Computed values

With HSE06@PBE, we obtain for Br3S2SbSn2 in No. 36 (fixed Sn2SbS2I3 cell) a theoretical direct gap E_g,dir of 1.483 eV.